| compound | symmetry | system | theory | remark | result |
|---|---|---|---|---|---|
| monoclinic Mn7Al2O6 | C2/m | - | DFT-HSE06 | - | net magnetic moment 2.1 μB per atom |
| CoI3 | C2/m | - | SCAN0 | - | calculated smallest direct gap 2.647 eV |
| rhombohedral Y2ScAlO6 | R-3 | -1.6% uniaxial strain along [0001] | SevenNet-l3i5 (machine-learned potential) | - | energy relative to the unstrained cell 2.028 meV/atom; uniaxial stress, positive in tension -3.504 GPa |
| monoclinic HfTaNbWC4 | Cm | -1% uniaxial strain along [001] | DFT-PBEsol | - | volume 11 Å³ per atom |
| rhombohedral sulfur | R-3 | +2.25% biaxial strain in the (0001) plane | MGGAC | doubtful | mean electron effective mass 1.47 electron masses |
| tetragonal ScPt5Sb | P4/mmm | at 1.5 GPa | DFT-r2SCAN | - | volume 17 Å³ per atom |
| orthorhombic C2H6Br5SeTa | Cmc2_1 | at 1 GPa | rVV10 | - | volume 18 Å³ per atom |
| monoclinic SrAl2O4 (strontium aluminate) | P2_1 | -1.5% biaxial strain in the (010) plane, other dimensions held | TM | - | median energy of the optical transitions 10.80 eV |